HSE06 predicts that ZnO (zinc(II) oxide) (No. 173) has a ΔE$_{f}$ of -1.51 eV per atom. In the lab, ZnO (zincite, P63mc) shows a formation enthalpy of -348.3 kJ/mol (298 K). r2SCAN+rVV10 gives Cs$_{2}$MgS$_{2}$ (No. 115) (NSP calculation) a ΔE$_{f}$ of -1.34 eV per atom. r2SCAN+rVV10 predicts that Zn2Be8Se7S3 (P1) has a ΔE$_{f}$ of -0.98 eV per atom. r2SCAN predicts that pyrochlore-type Sr$_{2}$Bi$_{2}$O$_{7}$ has a ΔE$_{f}$ of -1.84 eV per atom. r2SCAN+rVV10 predicts that IrSbP (P213) has a ΔE$_{f}$ of -0.42 eV per atom. r2SCANh predicts that ThZnAsN (No. 129) has a ΔE$_{f}$ of -1.36 eV per atom. HSE06 gives Hf2GeAsS4 (P-3m1) a ΔE$_{f}$ of -1.32 eV per atom. r2SCAN+rVV10 predicts that Lu$_{2}$ZnSe$_{4}$ (No. 164) has a ΔE$_{f}$ of -1.69 eV per atom.